First-principles data

When AlEt3 adsorbed on hydroxylated bixbyite In2O3(111), with 3.4 bridging OH per nm² (intact molecule, surface coverage 0.56 nm^-2) is calculated with ωB97M-V//r2SCAN+rVV10 (remark: not checked against measurements; counts from the monomer, though the vapour can be largely dimers; at best metastable, as a reacted form is lower in r2SCAN+rVV10), the ΔE_ads (negative means binding) is -2.32 eV.

When Cu(dmap)2 adsorbed on Al-terminated θ-CuAl2(001) precovered with 2.7 C2H5 per nm² (1.83 nm² cell, dmap: 1-dimethylamino-2-propoxide) is calculated with r2SCAN+rVV10//rev-vdW-DF2 (remark: the same calculation in rev-vdW-DF2 missed its lab check on clean surfaces; the surface itself rearranges; an adsorbed state may be short-lived), the binding energy to the surface (negative if bound) is -5.12 eV.

We ran optB88-vdW//rev-vdW-DF2 on IrF6 on the (111) surface of iridium precovered with 5.8 CO species per nm² (simulation cell of 1.03 nm² in the surface plane) (remark: the same calculation in rev-vdW-DF2 missed its lab check on clean surfaces) and found that its binding energy to the surface (negative if bound) is -2.52 eV.

When acetic acid adsorbed on bare 4H-SiC(11-20) (intact molecule, surface coverage 0.93 nm^-2) is calculated with r2SCAN+rVV10 (remark: this method missed its lab check; at best metastable, as a reacted form is lower in r2SCAN+rVV10), the ΔE_ads (negative means binding) is -2.35 eV.

We ran r2SCAN+rVV10//rev-vdW-DF2 on CH3 adsorbed on (110)-oriented, Al/Rh-terminated RhAl after predeposition of 15.8 Al atoms per nm² (simulation cell of 1.01 nm² in the surface plane) (remark: the same calculation in rev-vdW-DF2 missed its lab check on clean surfaces; the surface itself rearranges) and found that its binding energy to the surface (negative if bound) is -2.13 eV and its adsorption energy difference from the bare surface (positive if weaker) is -0.23 eV.

We ran optB88-vdW//rev-vdW-DF2 on Mo(PhEt)2 adsorbed on Mo(321) precovered with 5.4 CO per nm² (1.67 nm² cell, PhEt: ethylbenzene) (remark: the same calculation in rev-vdW-DF2 missed its lab check on clean surfaces; an adsorbate's ring lies on the surface, and has nearly left its metal) and found that its binding energy to the surface (negative if bound) is -4.32 eV and its adsorption energy difference from the bare surface (positive if weaker) is 1.21 eV.

When HBr on the 2×1 reconstructed Si(100) surface terminated by one Br per dimer atom (intact molecule, surface coverage 0.85 nm^-2) is calculated with r2SCAN+rVV10 (remark: not checked against measurements), the ΔE_ads (negative means binding) is -0.21 eV.

We ran optB88-vdW//rev-vdW-DF2 on Mo(CO)6 on Si-terminated tetragonal MoSi2(112) with 4.8 preadsorbed H atoms per nm² (slab area 1.65 × 10⁻¹⁴ cm² per cell) (remark: the same calculation in rev-vdW-DF2 missed its lab check on clean surfaces) and found that its binding energy to the surface (negative if bound) is -0.62 eV.

We ran r2SCAN+rVV10 on SiH3(NiPr2)* on rutile SnO2(110) fluorinated with 4.7 on-top and 4.7 bridging F per nm² (intact molecule, surface coverage 0.78 nm^-2) (remark: not checked against measurements; the gap nearly closes, so it's sensitive to the cell and method; depends on the slab's thickness; at best metastable, as a reacted form is lower in r2SCAN+rVV10) and found that its ΔE_ads (negative means binding) is -1.20 eV.

When AsH3 on the bare (0001) facet of hexagonal La2O3 (intact molecule, surface coverage 0.83 nm^-2) is calculated with r2SCAN+rVV10 (remark: not checked against measurements), the ΔE_ads (negative means binding) is -0.36 eV.

When adsorbed Cl atom on IrSi(011) (setting b < a < c) with Si termination and a precoverage of 4.4 PF3 per nm² (simulation cell of 1.57 nm² in the surface plane) is calculated with r2SCAN+rVV10//rev-vdW-DF2 (remark: the same calculation in rev-vdW-DF2 missed its lab check on clean surfaces), the binding energy to the surface (negative if bound) is -3.56 eV and the adsorption energy difference from the bare surface (positive if weaker) is 0.24 eV.

When CH3NC(CH3)NCH2 adsorbed on Al/Ru-terminated RuAl(110) is calculated with optB88-vdW//rev-vdW-DF2 (remark: the same calculation in rev-vdW-DF2 missed its lab check), the binding energy to the surface (negative if bound) is -3.04 eV and the formation energy referenced to gas-phase CH4, NH3 and H2 is 2.99 eV.

When NO adsorbed on Rh(111) precovered with 1.9 (MeCp) per nm² (1.57 nm² cell) is calculated with optB88-vdW//rev-vdW-DF2 (remark: the same calculation in rev-vdW-DF2 missed its lab check on clean surfaces), the binding energy to the surface (negative if bound) is -2.72 eV.

When SiH3(NMe2) adsorbed on bare tetragonal W2N(001), of the β-Mo2N type (coverage 0.68 per nm², intact) is calculated with r2SCAN+rVV10 (remark: this method missed its lab check; partly dissociated, with a bond stretched by over 18%; the surface is metastable, as it has a lower form; at best metastable, as a reacted form is lower in r2SCAN+rVV10), the ΔE_ads (negative means binding) is -2.82 eV.

We ran ωB97M-V//r2SCAN+rVV10 on octafluorocyclobutane adsorbed on bare InP(110) (intact molecule, surface coverage 0.68 nm^-2) (remark: the same calculation in r2SCAN+rVV10 missed its lab check) and found that its ΔE_ads (negative means binding) is -0.50 eV.

When SiH4/Si-terminated NiSi2(111) with an Cl precoverage of 9.5 nm⁻² (simulation cell of 1.15 nm² in the surface plane) is calculated with r2SCAN+rVV10//rev-vdW-DF2 (remark: the same calculation in rev-vdW-DF2 missed its lab check on clean surfaces; the surface itself rearranges), the binding energy to the surface (negative if bound) is -0.18 eV and the adsorption energy difference from the bare surface (positive if weaker) is 0.03 eV.